First-principles data

[rev-vdW-DF2] subsurface sulfur occupying an interstitial position in Mo(110), 1.8 S/nm², most stable site at a depth of 2.15–4.3 Å (remark: metastable, as a structure with a displaced host atom lies over 1 eV lower): lowest of three vibrational eigenfrequencies with only the S atom free to move = 313 1/cm, S local vibrational mode (LVM) frequency, middle of three, host frozen = 390 1/cm, S vibrational frequency (highest of three modes, frozen lattice) = 610 1/cm